DFT results

- AlMe2Cl adsorbed on TiN(111), with a full layer of O in the places of the next N, coverage 1.08 per nm², intact: r2SCAN+rVV10 (remark: not checked against measurements; partly dissociated, with a bond stretched by over 18%; an idealized termination; counts from the monomer, though the vapour can be largely dimers; a bond of the surface opens) adsorption energy E_ads (negative = exothermic) -1.55 eV
- H2O adsorbed on α-quartz SiO2(10-10) with 7.6 vicinal silanols per nm², adsorbed as the whole molecule, 0.76 per square nanometre: RPBE-D3//r2SCAN+rVV10 (remark: the same calculation in r2SCAN+rVV10 missed its lab check) adsorption energy E_ads (negative = exothermic) -0.50 eV
- SiH3Cl adsorbed on Mo(321): r2SCAN+rVV10//rev-vdW-DF2 (remark: the same calculation in rev-vdW-DF2 missed its lab check; some starts fell apart, so it may be short-lived) E_ads (negative if bound) -2.59 eV, formation energy E_f with respect to gaseous SiH4, HCl and H2 -3.38 eV
- SiMe3(OH) adsorbed on hydroxylated monoclinic HfO2(-111), with 2.3 terminal OH and 2.3 bridging OH per nm², adsorbed as the whole molecule, 0.76 per square nanometre: r2SCAN+rVV10 (remark: not checked against measurements) adsorption energy E_ads (negative = exothermic) -1.58 eV
- Si(OEt)4 adsorbed on fluorinated α-Al2O3(0001), with 15.3 bridging F per nm², adsorbed as the whole molecule, 0.73 per square nanometre: HSE06-D3//r2SCAN+rVV10 (remark: not checked against measurements) adsorption energy E_ads (negative = exothermic) -0.80 eV
- POF3 on Rh(211): r2SCAN+rVV10//rev-vdW-DF2 (remark: the same calculation in rev-vdW-DF2 missed its lab check; some starts fell apart, so it may be short-lived; the slab's lower magnetic state isn't used) E_ads (negative if bound) -1.05 eV, E_f (vs. H2O(g), PH3(g), HF(g), H2(g)) -3.09 eV
- β-Si3N4(0001) surface bearing 6.0 OH and 6.0 NH per nm², with adsorbed AlCl3, adsorbed as the whole molecule, 0.67 per square nanometre: r2SCAN+rVV10 (remark: not checked against measurements; counts from the monomer, though the vapour can be largely dimers; the surface is metastable, as it has a lower form; a bond of the surface opens) adsorption energy E_ads (negative = exothermic) -2.22 eV
- HNMe2 adsorbed on AlN(0001), with NH2 on three in four of the top Al atoms and NH3 on the rest, adsorbed as the whole molecule, 1.00 per square nanometre: HSE06-D3//r2SCAN+rVV10 (remark: not checked against measurements; the slab has an unscreened polarization field) adsorption energy E_ads (negative = exothermic) -0.45 eV
- CH3CH(CH3)OH adsorbed on Ru(0001) precovered with 1.9 (EtCp) per nm², 1.59 nm² cell: optB88-vdW//rev-vdW-DF2 (remark: the same calculation in rev-vdW-DF2 missed its lab check on clean surfaces) E_ads (negative if bound) -0.93 eV
- SiI4 on the 2×1 reconstructed Si(100) surface terminated by one H per dimer atom, adsorbed as the whole molecule, 0.85 per square nanometre: HSE06-D3//r2SCAN+rVV10 (remark: not checked against measurements) adsorption energy E_ads (negative = exothermic) -0.77 eV
- SiMe3Cl adsorbed on 4H-SiC(0001), with one H on each top Si atom, adsorbed as the whole molecule, 1.02 per square nanometre: RPBE-D3//r2SCAN+rVV10 (remark: not checked against measurements) adsorption energy E_ads (negative = exothermic) -0.32 eV
- atomic O adsorbed on bare bixbyite In2O3(111), 0.56 adsorbates per nm²: RPBE-D3//r2SCAN+rVV10 (remark: not checked against measurements; a bond of the surface opens) adsorption energy E_ads (negative = exothermic) -2.05 eV, binding energy relative to ½ O2 (negative = more stable than ½ O2) 0.84 eV